First-principles data

At the DFT (r2SCAN) level, LiPd2Sn in Fm-3m shows a second-highest principal plasma energy divided by the highest of 1, a solar absorptivity of a planar surface of 26 %, a visible light transmittance of a film 10 nm thick of 59 %, a LSPR quality factor −ε′/ε″ (λ = 633 nm) of 1.76, a reflectivity R(λ = 633 nm) of 73 % and a difference in reflectivity between polarization directions at a wavelength of 633 nm of 0 points.

At the DFT (r2SCAN) level, the (01-18) surface of Sc2PdB3C3Bi in R3 shows a surface energy of 1.45 J/m².

At the derived from HSE06, and from the Bethe-Salpeter equation (on r2SCAN's bands, from G0W0's gap), with any spin-orbit correction level, SiO(SeO3) in Pna2_1 shows an E_opt (lowest bright exciton, with any SOC correction) of 4.92 eV.

At the DFT (r2SCAN) level, Cu2GaAl2 in P-3m1 shows a crystal density of 5.70 g/cm3, an E_compound − E_competing phases of 61 meV atom⁻¹, a cohesive energy per atom of 3.70 eV atom⁻¹ and a N(E_F) of 0.25 per eV per atom.

According to r2SCAN, with independent particles, W12Si23Bi4As in P4/nmm (gap: HSE06, wavelength: 365, period: 100, width: 30, height: 150) has a Re(ñ) of the film at 365 nm of 3.87 and an optical constant k of the film at 365 nm of 2.38.

According to r2SCAN+rVV10, the (121) surface of Cs3InBiAs in Ima2 has a surface energy of 0.27 J/m².

At the r2SCAN+U level, TaV2O6 in P4_1 shows an average volume per atom of 10.6 A^3/atom.

At the r2SCAN+U level, Cu2PdO3 in C2/c shows a ΔE_f of -0.78 eV atom⁻¹.

According to DFT-PBEsol, the (111) surface of Ti2W3Mo5Re4 in P4/mmm has a surface energy of 3.41 J/m².

At the r2SCAN+rVV10 level, the (100) surface of KPOF5 in P-1 shows a surface energy of 0.23 J/m².

According to Boltzmann equation in r2SCAN+rVV10, K3NaMg2Si2O8 in Pca2_1 has an average frequency-normalised phonon linewidth at room temperature (Boltzmann transport, r2SCAN) of 8.50 %.

According to Meep, on r2SCAN, Y4Mg3Ag10 in Cmce has a WGP ER (λ = 193 nm) of 10.2 dB and a transmittance of the wire-grid polariser at a wavelength of 193 nm of 24 %.